At the B2GP-PLYP-D3(BJ)//ωB97X-D3(BJ) level, gaseous Htriaz (name: 1,3-diisopropyltriazene) (remark: more diffuse functions might bind the anion more; the ion is at best metastable) shows an electron affinity (adiabatic) of -0.69 eV.

According to HSE06 ΔSCF on r²SCAN+rVV10 geometries, a Si atom (bonded to 4 H) of intact adsorbed SiH4 on bare β-Si3N4(0001) (coverage 0.67 per nm²) (remark: its lab check passed, but had no case like this; the surface is metastable, as it has a lower form; at best metastable, as a reacted form is lower) has a Si 2p3/2 BE (vs. E_vac of the adsorbate-free surface, one-point calibration to experiment) of 106.89 eV and a Si 2p3/2 chemical shift referenced to the substrate's own Si 2p3/2 line of 0.08 eV.

According to r2SCAN, a Ga atom (bonded to 6 O at 1.94 to 2.11 Å) in amorphous oxide of In and Ga in the atomic ratio 2:1 (defect-free, melt-quenched sample 2) (remark: such values missed their lab check; a learned potential made the glass) has a ⁷¹Ga NMR quadrupolar coupling parameter C_Q of 17.4 MHz and an electric-field-gradient (EFG) asymmetry η of 0.64.

According to scalar-relativistic r²SCAN, the vanadium–iron neutral-atom pair in isolation (state: lowest found, ratio: interaction energy / unscreened nuclear repulsion energy) (remark: not checked against measurements) has a screening function at r = 0.2 Å of 0.257, a screening function at r = 0.25 Å of 0.196, a screening function at r = 0.3 Å of 0.150, a screening function at r = 0.35 Å of 0.118, a screening function at r = 0.4 Å of 0.0949 and a screening function at r = 0.45 Å of 0.0777.

According to r2SCAN, Al on Hf's site next to a vacancy of O in monoclinic HfO2 (P21/c) (charge +1, on the O site with 3 Hf at 2.04 to 2.14 Å, atom: O with 1 Al at 1.91 Å and 2 Hf at 2.04 to 2.07 Å, 1.9 Å from the defect) has a QTAIM atomic charge of O in the ground state of -1.40 e and a change in O Bader charge relative to the perfect crystal of -0.11 e.

At the HISS level, a regular Si-Si bond with added 2 H near the interface of Si4O5N2 on Si(001) (1.0 Å into the Si from interface 1) (remark: one site in one model; the same calculation in HSE06 missed its lab check) shows a trap energy E_T − E_V for the +2/0 transition, referenced to the Si valence band of 0.12 eV.

According to CCSD(T)//ωB97X-D3(BJ), the gas-phase dissociative electron attachment e⁻ + AlMeCl → AlCl + CH3⁻ (remark: not checked against measurements) has a 0 K thermochemical limit for the reaction of 1.36 eV.

According to r²SCAN+rVV10, initially clean Ru(101̄0) after adsorption of 13.1 O atoms per nm² (surface area of 0.92 nm² per cell) (remark: r2SCAN+rVV10's magnetism here may be an artefact) has a mean Bader charge before modification of surface Ru bonded to 2 O of the added atoms of -0.04 e, a ⟨q_Bader⟩ after modification, surface Ru coordinated by 2 added O of 0.60 e, a ⟨d(Ru–Ru)⟩ of the intact back bonds before modification for surface Ru bonded to 2 of the added O atoms of 2.635 Å and an average backbond length to Ru after the modification for surface Ru bound to 2 of the added O (intact backbonds only) of 2.713 Å.

According to HSE06 on r²SCAN geometries, a Ga atom (bonded to 4 O at 1.82 to 1.87 Å) in melt-quenched amorphous InGaZnO₄ (quench rate 3 K/ps) (defect-free, melt-quenched sample 7) (remark: such values missed their lab check; a learned potential made the glass) has a ⁷¹Ga NMR quadrupolar coupling parameter C_Q of 13.8 MHz.

According to RPBE on rescaled r²SCAN geometries, a free-standing 0.94 nm thick (111) film of Al₃Sc (Pm3̄m, #221) (thickness 4 ML, temperature 300 K, current direction [101̄]) (remark: not checked against measurements) has a G_ball/W of 6.11 G₀/nm, a ballistic conductance per unit cross-sectional area of 0.495 ×10¹⁵ S/m², a ballistic conductance per unit area relative to bulk of 0.882 and a relative conductivity σ/σ_bulk (constant-τ approximation, same τ for both) of 0.443.

At the HSE06 level, nitrogen incorporated in place of oxygen in an amorphous Ga-Zn-O network (Ga-to-Zn ratio of 2 to 1) (site: O, original coordination: 2 Ga (1.82, 1.84 Å) + 1 Zn (1.95 Å), Fermi level: CBM, reference states: ½N₂ and ½O₂) (remark: a learned potential made the glass; not checked against measurements, and a related check on crystals missed; a single hole may be bound too weakly; one site in one model) shows a defect formation energy E^f[X^q] for q = 0 of 4.60 eV.

According to r²SCAN+rVV10//rev-vdW-DF2, the decomposition of adsorbed SiI₃OC(CH₃)(CHC(CH₃)(O)) to adsorbed acetylacetonate and adsorbed SiI₃ on the silicon-terminated (111) surface of NiSi₂ (acac: acetylacetonate) (remark: the same calculation in rev-vdW-DF2 missed its lab check; only an estimate, as no saddle converged) has a transition-state energy relative to the gas-phase reactant of -1.35 eV.